Simulation summary

| formula | functional | remark | ΔE$_{rxn}$ (species adsorbed separately) [eV] |
|---|---|---|---|
| elementary step CH$_3$NH$_2$* + * → CH$_3$NH* + H* on Mo(110) | r²SCAN+rVV10//rev-vdW-DF2 | not checked against measurements | -0.88 |
| *CCH$_2$CHC + *O → *CCHCHC + *OH on Ru(0001) | rev-vdW-DF2 | not checked against measurements | 0.32 |